{"formula": "Pd₄Pt₅", "sg": "I4/mmm", "xc": "EAM (force field)", "elastic constant C44 [GPa]": 84.49, "highest zone-centre vibration of the computed cell [cm⁻¹]": 194.8, "Poisson's ratio (Hill average)": 0.390, "longitudinal speed of sound in a polycrystal [km/s]": 4.509, "transverse speed of sound in a polycrystal [km/s]": 1.916, "elastic Debye temperature [K]": 262.7}